## GeAsSe (space group Pnna), B on Se's site
DD-RSH-CAM results
distance from the B atom to its nearest neighbour, Se (charge -3): 2.10 Å
displacement of the B atom from the lattice site (charge -3): 0.80 Å

## monoclinic As₂Se₃, B interstitial defect
HSE06 results
distance from the B atom to its nearest neighbour, Se (charge +3): 1.93 Å
distance from the B atom to its nearest neighbour, Se (charge +1): 2.04 Å
distance from the B atom to its nearest neighbour, Se (charge 0): 2.04 Å
distance from the B atom to its nearest neighbour, Se (charge -1): 2.03 Å

## 2H-MoSe₂, B substituting for Mo
HSE06 results
distance from the B atom to its nearest neighbour, Se (charge 0): 2.02 Å
displacement of the B atom from the lattice site (charge 0): 0.92 Å
distance from the B atom to its nearest neighbour, Se (charge -1): 2.03 Å
displacement of the B atom from the lattice site (charge -1): 0.92 Å
distance from the B atom to its nearest neighbour, Se (charge -2): 2.02 Å
displacement of the B atom from the lattice site (charge -2): 0.87 Å

## gamma-InSe, B interstitial defect
DD-RSH-CAM results
remark: this charge state isn't settled
distance from the B atom to its nearest neighbour, Se (charge +3): 1.99 Å
distance from the B atom to its nearest neighbour, Se (charge +1): 1.96 Å
distance from the B atom to its nearest neighbour, Se (charge 0): 1.83 Å
distance from the B atom to its nearest neighbour, Se (charge -1): 1.87 Å

## cristobalite-like GeSe₂ (space group I-42d), B interstitial defect
HSE06 results
distance from the B atom to its nearest neighbour, Se (charge 0): 1.90 Å
distance from the B atom to its nearest neighbour, Se (charge -1): 1.90 Å